Calculated properties

Compound & Space group & Theory & Calculated max. energy gap near EF [eV] & Calculated gap between the highest occupied and lowest unoccupied levels [eV] \\
\hline
Sc2ZnO4 & Fd-3m & HSE06 & 4.893 & 4.893 \\
thortveitite-type scandium pyrogermanate & - & PBE0 & 7.080 & 7.080 \\